Simulation summary

crystal  symmetry  functional  K0 [GPa]
ScS  P63/mmc, hexagonal  PET-OMAD-S (machine-learned potential)  97